DFT results

Calculations on Sb substituting for Zn in BeZn3Se4 (space group P-43m) (1 in 12) with r2SCAN+rVV10 yield a M<sub>tot</sub> per cell of 1 μ_B and a largest local spin magnetic moment μ<sub>spin</sub> of 0.332 μ_B.